Computed values

DD-PBE0 on HSE06 geometries gives a pair made of Si on the Ga site and O on the As site in GaAs (gallium monoarsenide) (charge -1, spin 1/2, about Cs symmetry, nucleus: As with 4 Ga at 2.43 to 2.55 Å, 2.55 Å from the atom with the most spin, mean of 2 alike) (remark: this charge is never the stable one) a quadrupole coupling eQVzz/h of ⁷⁵As of -28.6 MHz and a net spin on the atom (in its Voronoi cell) of 0.031 electrons.